First-principles data

formula, space group, system, lab value, functional, remark, calculated bandgap energy [eV]
hexagonal ordered In0.5Al0.5N, "P-6m2, No. 187", at p = 4 GPa, "In0.5Al0.5N (alloy, wurtzite, P63mc): optical gap 2.56 eV (film, sputtered on sapphire, degenerate n-type 10^20-10^21 cm-3, Burstein-Moss shifted)", HSE06@PBE, -, 1.84
orthorhombic BaSrZr2O6, "Amm2, No. 38", (100) in-plane biaxial strain of +1.6%, -, HSE06@PBE, -, 5.12
tetragonal ordered Sn0.0625Ge0.0625Si0.875, "P-4m2, No. 115", -, -, rSCAN, -, 0.51
trigonal Mg2CdZnO4, "P3m1, No. 156", "P3m1 ordering, 30% unlike pairs", -, HSE06@PBE, -, 2.16
hexagonal HfAuGa, "P-6m2, No. 187", (0001) in-plane biaxial strain of +3%, -, vdW-DF-C09, -, 0.00
monoclinic MgPbGe2N4, "Cm, No. 8", -, -, PBE0@PBE, "doubtful: the k-points may have missed a band edge, or a crossing of bands", 2.84
orthorhombic TiSi3O8, "C222, No. 21", -, -, PBEsol, -, 3.03
trigonal ordered In0.75Ga0.25Se, "P3m1, No. 156", +2% axial strain in the [11-20] direction, -, HSE06@PBE, -, 0.80
GaB3N2P2, Pmm2, -, -, HSE06@PBE, -, 0.88
W2TeO9, Cmmm, -1.2% uniaxial strain along [001], -, PBE, -, 0.65
rock-salt BaTe, -, -, -, r2SCAN, -, 1.96
orthorhombic SrCaTi2O6, "Imm2, No. 44", -, -, PBE, -, 2.21
monoclinic TiPtS2Se2, "P2/m, No. 10", -, -, rVV10, -, 0.20
tetragonal InGaAsSb, "I-4m2, No. 119", -, -, PBE, -, 0.00
orthorhombic MnNiF4, "Cmmm, No. 65", (001) in-plane biaxial strain of -2%, -, PBEsol, -, 0.40
cubic BN, -, -, "band gap 6.4 eV (zincblende, 300 K)", PBEsol, -, 4.35